Computed values

Crystal  Space group  Theory  Result
Cr1 S3 Ti1  R-3  DFT (r2SCAN)  minimum Cr–S interatomic distance 2.39 Å; minimum Ti–S interatomic distance 2.44 Å
Cr1 Fe2 O5  Cmcm  r²SCAN+U  minimum Cr–O interatomic distance 1.81 Å; minimum Fe–O interatomic distance 1.93 Å
CaLaPuO6  P-31c  DFT (r2SCAN)  minimum Pu–O interatomic distance 2.00 Å; minimum Ca–O interatomic distance 2.32 Å; minimum La–O interatomic distance 2.46 Å
ZrAuAl  P63mc  DFT (r2SCAN)  minimum Au–Al interatomic distance 2.60 Å; minimum Zr–Au interatomic distance 2.84 Å
Ga1 Ge1 Ti1  Cmcm  DFT (r2SCAN)  first-neighbor distance r(Ga–Ga) 2.60 Å; minimum Ti–Ge interatomic distance 2.63 Å
C8H9IO2  Cmc21  r²SCAN+rVV10  minimum C–H interatomic distance 1.08 Å; minimum C–O interatomic distance 1.35 Å; first-neighbor distance r(C–C) 1.39 Å; minimum C–I interatomic distance 2.09 Å
Co1 N1 Zr2  Cmcm  DFT (r2SCAN)  minimum Zr–N interatomic distance 2.21 Å; first-neighbor distance r(Co–Co) 2.32 Å
Na1 O4 Rb1 S1  P21/m  DFT (r2SCAN)  minimum S–O interatomic distance 1.48 Å; minimum Na–O interatomic distance 2.33 Å; minimum Rb–O interatomic distance 2.94 Å